| Compound | System | Theory | Remark | SAM formation energy per molecule vs the unfunctionalized surface and gas-phase precursor (negative if exothermic) [eV] | Reaction energy per unit area relative to the uncoated surface and gas-phase molecules (negative = favorable) [eV/nm²] |
|---|---|---|---|---|---|
| clean Al(111) | ordered monolayer of the amine C12H27N (R-NH2 → RNH2*, R = dodecyl), 4.84 molecules/nm², 1 per cell | rev-vdW-DF2 | not checked against measurements; a thicker slab binds a little more weakly | -1.53 | -7.4 |